DFT results

Task: estimate the HSE06 on r2SCAN geometries result for an ordered alloy with As on 1 of 16 Si sites in Si (Fd-3m) (neutral Si15As cell of symmetry F-43m, in tension along [111], other stresses relaxed) (remark: on a coarse k-mesh that may miss the band edges).
Answer: band gap (from the highest filled to the lowest empty level, so zero if the guest adds carriers, at r2SCAN's highest stress) 0.00 eV

Q: What does HSE06 on r2SCAN geometries give for AlN (P63mc) (wurtzite structure, under a constant hydrostatic pressure of 8 GPa, in shear on (0001) along [1-100], other stresses relaxed, stress and strain counted from the hydrostatic state) (remark: on a coarse k-mesh that may miss the band edges)?
A: The band gap (at r2SCAN's highest stress) is 4.72 eV.

Task: estimate the DFT-r2SCAN result for cubic Ge (Fd-3m) (under uniaxial strain perpendicular to (100), in-plane lattice parameters fixed) (remark: on a coarse k-mesh that may miss the band edges).
Answer: band gap (at r2SCAN's highest stress) 0.00 eV